DFT results

Q: What does DFT (PBEsol) give for the (10-10) surface of Ta4GeC3 (space group P63/mmc)?
A: The surface energy σ is 2.29 J m⁻².

Task: estimate the r2SCAN meta-GGA result for the (110) surface of cubic CoAcSi (space group P213) (spin-unpolarized).
Answer: surface energy σ 1.21 J m⁻²

Task: estimate the r2SCAN meta-GGA result for the (11-1) surface of monoclinic ordered TiGe1.5Si0.5 (space group C2).
Answer: surface energy σ 1.41 J m⁻²

Q: What does r2SCAN meta-GGA give for the (0001) surface of trigonal NdLa2O4 (space group P3m1)?
A: The surface energy σ is 0.12 J m⁻².